Computed values

Calculations on the reaction MoI2* + H* → MoI* + HI* on Mo(111) with rev-vdW-DF2 yield a Mo-I distance in the transition state (breaking bond) of 3.87 Å, a I-H distance in the transition state (forming bond) of 1.79 Å, a magnitude of the transition state's imaginary frequency (rigid slab) of 272 cm-1, a net Bader charge on the adsorbate in the transition state of -0.67 e and a zero-point correction to the forward barrier of -0.06 eV.
With DD-PBE0 on r2SCAN+rVV10 geometries, we obtain for the perovskite compound NaTaO₃ (pseudomorphic (001) layer, equibiaxial strain +2%, crystal symmetry P1) (remark: not checked against measurements) a calculated band gap of 4.27 eV.
With r2SCAN+rVV10, we obtain for a Cl atom (in Cl5Si2; bonded to Si, and to Hf of the surface) of reacted Si2Cl6 (split into Cl5FSi2 (with F from the slab, on Hf) and Cl (on Hf)) on am-HfO₂ with a surface F concentration of 6.7 at./nm² (0.84 nm⁻² coverage) (remark: one small patch, and a learned potential made the glass; the surface is metastable, as it has a lower form; other products may be lower) a bond length Cl-Si of 2.07 Å, a bond length Cl-Hf (to the surface) of 3.06 Å and a height above the adsorbate-free surface's top heavy atom of -0.6 Å.
Calculations on N on O's site next to interstitial H in wurtzite ZnO (P63mc) (net spin 1 μB at charge +1 and 0 μB at charge 0, in a metastable form at charge +1) with HISS yield a mass-weighted displacement ΔQ between the charge states (+1/0) of 6.43 amu^½ Å and a largest displacement of an atom between the charge states (+1/0) of 1.02 Å.
Calculations on the reaction Si-O + HCl → Si-Cl + H-O of one molecule with one Si-O bond in SiO₂ (amorphous, ordinary density, from bond switching) (one typical bond, r = 1.62 Å, θ(Si–O–Si) = 127°, nearest neighbors of attacked Si: 4 O, of leaving O: 2 Si) with r2SCAN+rVV10 (remark: the glass is a bond-switching model; the highest of 2 saddles; rough, as the saddle's unstable mode wasn't resolved) yield a zero-point correction to the transition-state energy (relative to the free gas and the empty glass) of 0.13 eV.
Calculations on O_i point defect near the interface of a-HfO₂ on a-Al₂O₃ (host a-Al₂O₃, depth from interface 2: 5.1 Å, bonded neighbors: 2 O at q = +2, 3 Al at q = -2) with HISS (remark: one site in one model; the defect moves or rebonds away from this site; its depth differs with its charge; the same calculation in HSE06 missed its lab check) yield a transition level above valence band of amorphous HfO2 (+2/0) of 1.21 eV.
Calculations on gaseous GeClBr2 (name: dibromochlorogermyl radical) with binary-encounter-Bethe (BEB) theory on G0W0 levels//ωB97X-D3(BJ) (remark: this method missed its lab check) yield a peak total electron-impact ionization cross section of 15.3 Å².
With RPBE//rev-vdW-DF2, we obtain for Ni(PF₃)₄ adsorbed on the PF₃-precovered (1.9 nm⁻²), Ni/Si-terminated NiSi(111) surface (1.54 nm² surface supercell) (remark: the same calculation in rev-vdW-DF2 missed its lab check on clean surfaces) an adsorption energy (negative if bound) of 0.34 eV and a change in adsorption energy from the clean surface (positive if weaker) of 0.09 eV.
With rev-vdW-DF2, we obtain for the band of the O-H stretch of hydrogen-bonded OH bonded to two Al and Zn (the higher in wavenumber of 2 such; one mode per cell) at the reacting site after the step O-SiMe3* + ZnEt2 → O-ZnEt* + SiMe3Et (earlier: SiMe3(NMe2) binds at O-H and loses NMe2 as HNMe2) on hydroxylated α-Al₂O₃(0001) (15.3 bridging OH/nm²) (1.4 nm² supercell) (remark: the product may have lower forms) a mean length of the stretching bonds of 0.982 Å.
Calculations on polar orthorhombic (Pca21) Hf₀.₅Zr₀.₅O₂ with Ce on 12.5% of the cation sites ((111) epitaxial film, biaxial strain of 0%, alloy modelled by one Hf₁₄Zr₁₄Ce₄O₆₄ SQS, spatially uniform switching via a tetragonal structure) with HSE06 on r2SCAN+rVV10 geometries (remark: not checked against measurements) yield a switching barrier of 40.6 meV per formula unit.
With harmonic transition-state theory on r2SCAN+rVV10//rev-vdW-DF2, we obtain for SiH₃SiH₂SiH₂_ads → SiH₃SiH₂_ads + SiH₂_ads on ScSi(010) (Sc/Si-term., c < a < b) (remark: the same calculation in rev-vdW-DF2 missed its lab check on barriers; an adsorbate has partly split) a log10 of the forward rate constant in s⁻¹ (200 °C) of 5.5, a log10 of the forward rate constant in s⁻¹ (300 °C) of 6.9 and a log10 of the forward rate constant in s⁻¹ (400 °C) of 7.8.
With DFT (r2SCAN), we obtain for an O atom (bonded to 3 Ga; 3.06 Å from the defect) at an O vacancy (charge +2; the missing O was bonded to 2 Ga and 1 Zn; nearest metals Zn at 2.1 Å, Ga at 2.4 Å, Ga at 2.6 Å, Ga at 2.9 Å and Ga at 3.2 Å) in amorphous Ga-Zn oxide (Ga:Zn = 5:1) (remark: such values missed their lab check; a learned potential made the glass) a quadrupole coupling C_Q of ¹⁷O of 5.17 MHz and a field-gradient asymmetry η of 0.22.
Calculations on the reactant complex of the gas-phase abstraction Si(CH3)3(N(CH3)2) + Cl → Si(CH2)(CH3)2(N(CH3)2) + HCl (spin-1/2 state) with ωB97X-D3(BJ) yield a C-H distance (bond that the reaction breaks) of 1.10 Å, a C-H Mayer bond order (bond that the reaction breaks) of 0.92, a Cl-H distance (bond that the reaction forms) of 2.91 Å and a Cl-H Mayer bond order (bond that the reaction forms) of 0.00.
Calculations on interstitial C near the nitrided SiO₂/4H-SiC(112̄0) interface (0.9 Å into 4H-SiC from interface 2, configuration with 1 C + 2 Si neighbours in the +2 state and 4 Si neighbours in the -2 state) with TASK (remark: one site in one model; the defect moves or rebonds away from this site; not converged with the cell's size; the same calculation in HSE06 missed its lab check) yield a transition level above valence band of 4H-SiC (0/-2) of 1.89 eV.
With harmonic transition-state theory on RPBE//rev-vdW-DF2, we obtain for the surface step Ru(p-cymene)(1,3-chd)* → Ru(cyclo[C(CH(CH₂)(CH₃))CHCHC(CH₃)CHCH])(1,3-chd)* + H* on NH-precovered Ru(101̄5) (5.9 NH nm⁻²) (1.69 nm² cell, chd: 1,3-cyclohexadiene, cymene: p-cymene) (remark: the layer rearranges into a higher form than its reference, and a lower one may exist; the search may have missed a lower arrangement of the layer; a lower path, on which other bonds change too, may exist; may be too fast, as any rise to the separated fragments isn't counted) a log10 of the reaction probability per collision from the gas (300 °C, if the layer doesn't block it) of -32.4.
Calculations on the exchange reaction ReCl₅(g) + Zn(C₂H₅)₂(g) → Re(C₂H₅)Cl₄(g) + Zn(C₂H₅)Cl(g) with PW6B95-D3(BJ)//ωB97X-D3(BJ) (ωB97X-V for some structures) (remark: not checked against measurements; strong spin-orbit coupling is left out) yield an activation enthalpy at 298 K (from separated reactants, triplet path) of -24.3 kJ/mol.
Calculations on a free-standing 0.87 nm thick (110) film of Ru2Al3 (I4/mmm) (4 atomic layers) with DFT (r2SCAN) (remark: not checked against measurements) yield an excess energy over the bulk crystal (0 K) of 0.429 eV/atom and an excess energy per nominal surface area (0 K) of 2.21 J/m².
Calculations on the cleavage of the Ge–Ge bond in GeH₂(GeH₃)-GeH₃ (Ge cluster model) by HF in aqueous solution (no added explicit waters, c(etchant) = 1 mol dm⁻³, adduct-free direct pathway) with LC-ωPBE-D3(BJ)/SMD//B3LYP-D4 (remark: this method missed its lab check; the change with temperature is unreliable; ωB97M-V's barriers for Ge and SiGe are far above those from measured etch rates) yield a log10 of the Eyring rate per bond in s⁻¹ (80 °C, 1 mol/L of etchant) of -16.9.
With DD-RSH-CAM, we obtain for Ru on the Mo site in molybdenite (MoS₂) (P6₃/mmc, hexagonal) a classical barrier to nonradiative capture (electron capture at charge +1) of 0.94 eV.
Calculations on the gas-phase dissociation Sn(OH)(iPr-amd)⁺ → Sn(OH) + iPr-amd⁺ (rearranged) (iPr-amd: N,N'-diisopropylacetamidinato) with ωB97M-V//ωB97X-D3(BJ) (remark: not checked against measurements) yield a dissociation energy at 0 K of 1.82 eV.
With rev-vdW-DF2 on r2SCAN+rVV10 geometries, we obtain for one HF molecule on free-standing graphene with a trivacancy (bond-broken, chemisorbed state) (remark: bonds of the sheet break open; one such state, which may not be the lowest) a net spin moment of 1.04 μB.
With PBEsol on HSE06 geometries, we obtain for the Li–N complex (Liᵢ–N_O) in beta-Ga₂O₃ (C2/m, monoclinic) (charge +1, spin 1/2, on the O site with 3 Ga at a mean 1.87 Å, about C1 symmetry, nucleus: Ga with 5 O at 1.94 to 2.13 Å and 1 N at 1.95 Å, 1.95 Å from the atom with the most spin) a quadrupole coupling eQVzz/h of ⁶⁹Ga of -27.2 MHz and a net spin on the atom (in its Voronoi cell) of -0.003 electrons.
Calculations on an ordered monolayer of the thiol C10H5F17S (R-SH → RS* + H*, R = 1H,1H,2H,2H-perfluorodecyl, H* on a surface anion) on unpassivated (0001) face of hexagonal La₂O₃ (packing density 2.49 molecules/nm², 1 per supercell) with rev-vdW-DF2 (remark: this kind of calculation missed its lab check; such tilts were far too large; includes a rearrangement of the surface) yield a tilt of the tails from the surface normal of 52 degrees.
Calculations on a rearranged form of hydroxylated tetragonal SrTiO3(001), SrO-ended, with OH that bridge two Sr and lattice OH, after adsorbing 5.0 HF per nm² (1.21 nm² cell) with r2SCAN+rVV10 (remark: a rebuilt layer, which a real surface needn't reach) yield a mean Bader charge before the modification (surface O bonded to 1 H of the added atoms) of -1.32 e, a mean Bader charge after the modification (surface O bonded to 1 H of the added atoms) of -1.30 e, a mean length of the intact back bonds to Sr, Ti before the modification (surface O bonded to 1 H of the added atoms) of 2.463 Å and a mean length of the intact back bonds to Sr, Ti after the modification (surface O bonded to 1 H of the added atoms) of 2.603 Å.
Calculations on a shorted capacitor of wurtzite Al0.67Sc0.33N (0001) on Mo(110) and under Ru(0001) (8 cation planes thick, ordered alloy with zigzag chains of the rarer cation, bcc Mo and hcp Ru strained to fit the film, abrupt single-domain model, polarized away from the top interface) with LDA on r2SCAN+rVV10 geometries (remark: not checked against measurements) yield an out-of-plane electric field in the film (negative if it opposes the polarization) of -1.1 MV/cm.
Calculations on the Si–O complex (Si_As–O_As) in cubic GaAs (charge -1, spin 1/2, about C1 symmetry, nucleus: Ga with 4 As at 2.44 to 2.46 Å, 4.03 Å from the atom with the most spin) with PBEsol on HSE06 geometries (remark: this charge is never the stable one; the isotropic part lacks core polarization) yield an isotropic ⁶⁹Ga hyperfine coupling a of 134 MHz and an axial ⁶⁹Ga hyperfine coupling b (A∥ = a + 2b) of 4.57 MHz.
Calculations on the band of the Ir-F stretch of F bonded to Ir (mixed with the skeletal bend at B bonded to two F and Ir; one mode per cell) at the reacting site before the step F* + BF2* → BF3 (earlier: BF3 dissociates at its bond to F) on bare Ir(111) (1.0 nm² cell) with r2SCAN+rVV10 (remark: not checked against measurements) yield an infrared intensity (per cell, field normal to the surface) of 3.7 km/mol.
Calculations on As on the O site in anatase (TiO₂) with DFT (r2SCAN) yield a displacement of the As atom from the lattice site (charge +7) of 2.33 Å.
With RPBE//rev-vdW-DF2, we obtain for the reaction AlI3* → AlI2* + I* on Al-terminated Al3Ta(110) precovered with 8.6 CH3O per nm² (1.4 nm² cell) (remark: an adsorbed state may be short-lived; the layer has a lower arrangement that the search missed; the surface itself rearranges; only an estimate, as no saddle converged; the reactant is unbound in this method, so this means little) an activation barrier from the adsorbed reactant of 1.64 eV.
With LAK ΔSCF on r2SCAN geometries, we obtain for a Zr atom (bonded to 7 O at 2.05 to 2.49 Å; 2.3 Å from the defect's centre; 3.0 Å into the orthorhombic Hf0.5Zr0.5O2 from the electrode's outer plane that the polarization points towards) at an O vacancy (2.1 Å into the orthorhombic Hf0.5Zr0.5O2 from the electrode's outer plane that the polarization points towards) in a stack of orthorhombic Hf0.5Zr0.5O2 between W(001) electrodes with 6.0 more O per nm² (remark: atoms' shifts narrowly missed their lab check; one small model of the interface; the stack has a lower, rebuilt form; without the defect, a final state screened by an electron from the metal, up to 1 eV under the poorly screened one; a final state screened by an electron from the metal, up to 1 eV under the poorly screened one) a core-level Zr 3d binding-energy shift (relative to the same atom without the defect) of 0.31 eV.
With LAK with a full core hole on r2SCAN geometries, we obtain for an O atom (neighbours Ga at 1.91 Å (which has 4 O), In at 2.11 Å (5 O), In at 2.26 Å (6 O), In at 2.30 Å (6 O)) in amorphous In-Ga-Zn oxide (In:Ga:Zn = 10:1:1) (defect-free, quenched sample 6, 1 eV broadening, energy scale calibrated to ZnO's measured peak) (remark: such values missed their lab check; a learned potential made the glass) an onset of the O K-edge absorption (where the cross-section reaches 0.25 Mb) of 531.96 eV, a centroid of the O K-edge absorption (over 528 to 548 eV) of 538.40 eV, a peak energy of the O K-edge absorption (1st of 2 peaks) of 533.8 eV and a peak energy of the O K-edge absorption (2nd of 2 peaks) of 537.7 eV.
Calculations on the reaction HN(CH3)2* → N(CH3)2* + H* on Al-terminated γ-TiAl(110) precovered with 8.8 C per nm² (1.37 nm² surface supercell) with harmonic transition-state theory on optB88-vdW//rev-vdW-DF2 (remark: the same calculation in rev-vdW-DF2 missed its lab check on clean surfaces' barriers; the surface itself rearranges; the layer rearranges into a lower form than its reference; the layer has a lower arrangement that the search missed; counts from the reactant's rearranged layer; may include a further rebuilding of the surface; the layer is metastable) yield a log10 of the forward rate constant in s⁻¹ (200 °C) of 10.6, a log10 of the forward rate constant in s⁻¹ (300 °C) of 11.1 and a log10 of the forward rate constant in s⁻¹ (400 °C) of 11.4.